{"formula": "amorphous SiOCN with 11% H (modelled as Si40O40N18C10H14)", "case": "reaction Si-N + HF → Si-F + H-N of one molecule with one Si-N bond, at one 1.73 Å bond picked for a low transition state, with the attacked Si bonded to 3 O and 1 N, and the leaving N to 1 H and 2 Si at angles of 116° and 116° to the bond, with the molecule beside it, before it reacts", "xc": "r2SCAN+rVV10", "remark": "the glass is a bond-switching model", "Bader atomic charge Q of the attacked silicon centre [e]": 3.22, "Bader charge on the leaving N atom [e]": -1.93, "Bader charge on the F atom of the molecule [e]": -0.79, "Bader charge on the transferred H atom [e]": 0.69}
{"formula": "bond scission in SiHBr3* yielding SiHBr2* + Br* on hexagonal MoSi2(10-11) terminated by Si atoms", "xc": "harmonic transition-state theory on optB88-vdW//rev-vdW-DF2", "remark": "the same calculation in rev-vdW-DF2 missed its lab check on barriers; the surface itself rearranges; the saddle is mainly another motion than the bond's breaking; further bonds break past the saddle", "log10 of the reverse rate constant in s⁻¹ at 300 °C, per site at unit coverages": 1.5}